First-principles data

* orthorhombic MgZnS2 (Pna21), neutral V(Mg) center: r2SCAN meta-GGA change of the net moment by a vacancy 0.00 μB
* hexagonal GdPt2Sn(10-16) slab (P63/mmc): r2SCAN meta-GGA surface energy 1.30 J/m2